VSnS3Se in P3m1 by PBEsol → magnetic moment 0.2 μB per atom
tetragonal BaSc2HfO6 in P4/mmm, tetragonal by HSEsol → calculated smallest valence-to-conduction band gap at the same k-point 2.835 eV
orthorhombic Pb2BiNbO6 in Pmm2, orthorhombic by rVV10 → lattice constant a 3.983 Å, cell length b 8.018 Å, lattice parameter c 5.438 Å, density 7.767 g cm⁻³, average nearest-neighbor distance ⟨d_NN⟩ 2.105 Å
orthorhombic Sr4Gd2Pt6O13 in Fmmm, orthorhombic by PBE+U → lattice constant a 7.753 Å, cell length b 7.804 Å, lattice parameter c 26.63 Å
trigonal MgZnO2 in P3m1, trigonal, -3% (0001) biaxial strain by PBEsol → static k value 7
rhombohedral Ga2CS in R3m, rhombohedral, +1% strain applied along the [0001] axis by PBE → lattice constant a 3.508 Å, lattice parameter c 18.83 Å, density 4.556 g cm⁻³, average nearest-neighbor distance ⟨d_NN⟩ 2.088 Å, minimum first-shell distance around Ga 1.972 Å, d_max from Ga to its first coordination shell 2.054 Å
monoclinic SnGe3Te4 in Pm, monoclinic by rev-vdW-DF2 → lattice constant a 4.574 Å, cell length b 4.267 Å, lattice parameter c 11.91 Å, density 6.054 g cm⁻³, average nearest-neighbor distance ⟨d_NN⟩ 2.814 Å, conventional-cell β 91.07 deg
trigonal Ge2BiSbTe5 in P3m1, trigonal by rev-vdW-DF2 → calculated smallest valence-to-conduction band gap at the same k-point 0.419 eV
cubic BiSb in F-43m, cubic by PBEsol (remark: doubtful: it includes the strain energy of another functional's geometry) → energy relative to the P21/m phase 298.1 meV/atom
rhombohedral Cd4Hg3SeTe6 in R3m, rhombohedral by PET-MAD-S 1.6 (machine-learned potential) → Voigt–Reuss–Hill shear modulus 11.38 GPa, VRH-averaged elastic modulus E 31.14 GPa, C11 58.82 GPa, C12 31.61 GPa, C13 27.08 GPa, C33 64.85 GPa
rhombohedral In4Se3S in R3m, rhombohedral by PBE+D3(BJ) → lattice constant a 4.023 Å, lattice parameter c 48.86 Å, density 5.297 g cm⁻³, average nearest-neighbor distance ⟨d_NN⟩ 2.634 Å, minimum first-shell distance around In 2.569 Å, d_max from In to its first coordination shell 2.800 Å
MgO by LDA → average electronic part of the relative permittivity 3.212, n_∞ (orientational average) 1.792, birefringence Δn (n_e − n_o) 0.000; vs observed: electronic permittivity 2.95 (NaCl type, infrared reflectivity oscillator fit), refractive index 1.74 (mean index)